{"formula": "Ta diffusion along the coincidence interface of Ru(0001) with Si-terminated 3C-SiC(111)", "case": "4:3 supercell match, relative rotation 30°, with the strain (1.4% and 1.4%) applied to SiC", "xc": "PBEsol", "remark": "the same calculation in r2SCAN missed its lab check; an idealized interface", "activation energy for migration of the Ta–vacancy pair on Ru sites along [2-1-10] [eV]": 2.71, "activation energy for migration of the Ta–vacancy pair on Ru sites along [01-10] [eV]": 2.71}